DFT results

| compound | case | theory | remark | (0/-1) charge transition level above the VBM of 4H-SiC [eV] |
|---|---|---|---|---|
| a Si vacancy near the interface of nitrided SiO2 on the polar faces of 4H-SiC | 5.8 Å into the 4H-SiC from interface 1, the Si face, (0001), of 4H-SiC against nitrided SiO2, at a site bonded to 4 C | TASK | one site in one model; the defect moves or rebonds away from this site; the same calculation in HSE06 missed its lab check | 1.10 |